DFT results

2H-tungsten(IV) selenide (P63/mmc), neutral W vacancy, calculated in a cell of 24 atoms | HSE06 (remark: doubtful: the moment doesn't fit the electron count, so bands are partly filled on this k-mesh) | calculated gap between filled and empty levels: 0.000 eV | net spin moment of the cell: 1.5 μB | largest spin moment on one atom: 0.135 μB
monoclinic HfSSe (Pm), substitutional As impurity at the S site (site 1 of 4), dopant: As, 25% | rVV10 | calculated gap between filled and empty levels: 0.000 eV
zinc-blende indium monoarsenide | HSE06+D4 | calculated gap between filled and empty levels: 0.137 eV
monoclinic GeSi5 (C2/m), substitutional Sb impurity at the Si site (site 2 of 5), substitution level 1/30 | GFN1-xTB (tight binding) | calculated gap between filled and empty levels: 0.000 eV
tetragonal tungsten molybdenum oxide (WMoO6) (P4/nmm), substitutional N impurity at the O site (next to 1 W), substitution level 1/24 | optB88-vdW | calculated gap between filled and empty levels: 0.000 eV
orthorhombic CuScOTe (Pmm2), neutral Sc vacancy, calculated in a cell of 32 atoms | r2SCAN | calculated gap between filled and empty levels: 0.000 eV
In3AsSb2 (Cm), Te substituting for As, 1 in 5 | AM05 | calculated gap between filled and empty levels: 0.000 eV
trigonal hafnium zirconium selenide (Hf2ZrSe6) (P-3m1), substitutional In impurity at the Zr site, substitution level 1/4 | PBE+D3(BJ) | calculated gap between filled and empty levels: 0.000 eV
trigonal Zn4Hg2Se3Te3 (P3m1) | PBEsol | calculated gap between filled and empty levels: 0.000 eV
tetragonal Pb2TeS (P4/mmm), substitutional Sb impurity at the Te site, substitution level 1/8 | PBEsol | calculated gap between filled and empty levels: 0.000 eV
tetragonal zirconium silicon sulfide (P4/nmm), neutral Si vacancy, calculated in a cell of 24 atoms | PBE | calculated gap between filled and empty levels: 0.000 eV
monoclinic Zn3Be2Se2Te3 (Cm), substitutional Bi impurity at the Te site (site 2 of 3), substitution level 1/9 | LDA (remark: doubtful: the moment doesn't fit the electron count, so bands are partly filled on this k-mesh) | calculated gap between filled and empty levels: 0.000 eV
24R-carborundum, substitutional N impurity at the C site (site 5 of 8), dopant: N, 12.5% | WC | calculated gap between filled and empty levels: 0.000 eV
zinc-blende ZnS, substitutional Cu impurity at the Zn site, dopant: Cu, 12.5% | revPBE+D3 | calculated gap between filled and empty levels: 0.000 eV
rhombohedral AlInPAs (R3m), substitutional Si impurity at the P site (next to 1 Al and 3 In), substitution level 1/8 | PBEsol | calculated gap between filled and empty levels: 0.000 eV
rhombohedral Ga2PAs (R3m), substitutional Sn impurity at the As site (site 2 of 2), substitution level 1/8 | PBEsol (remark: doubtful: the moment doesn't fit the electron count, so bands are partly filled on this k-mesh) | calculated gap between filled and empty levels: 0.000 eV
trigonal nickel(II) metaphosphate (P-31m), neutral O vacancy, calculated in a cell of 27 atoms | r2SCAN (remark: not the ground state) | calculated gap between filled and empty levels: 1.223 eV
monoclinic Ge15Si (Pm), substitutional P impurity at the Ge site (site 7 of 15), dopant: P, 6.67% | SCAN | calculated gap between filled and empty levels: 0.000 eV
trigonal Ga2InPAs2 (P3m1), substitutional Se impurity at the As site (next to 1 Ga and 3 In), dopant: Se, 25% | HSE06 | calculated gap between filled and empty levels: 0.000 eV
H2FeSO5 (C2/c), neutral O vacancy (3-fold site), 36-atom cell | PBE0 | calculated gap between filled and empty levels: 3.806 eV | net spin moment of the cell: 16 μB | largest spin moment on one atom: 3.696 μB
monoclinic MoSeTe (Cm), neutral Mo vacancy (next to 1 Se and 5 Te), calculated in a cell of 24 atoms | rev-vdW-DF2 | calculated gap between filled and empty levels: 0.000 eV
orthorhombic hafnium titanium oxide (HfTi3O8) (Cmmm), substitutional N impurity at the O site (site 2 of 3), dopant: N, 12.5% | HSE06 | calculated gap between filled and empty levels: 1.882 eV | net spin moment of the cell: 1 μB | largest spin moment on one atom: 0.548 μB
trigonal Sn2Ge3Si3 (P3m1), substitutional Mn impurity at the Si site (site 3 of 3), substitution level 1/12 | rSCAN (remark: doubtful: the moment doesn't fit the electron count, so bands are partly filled on this k-mesh) | calculated gap between filled and empty levels: 0.000 eV
monoclinic indium gallium antimonide (In2GaSb3) (Cm) | r2SCAN | calculated gap between filled and empty levels: 0.037 eV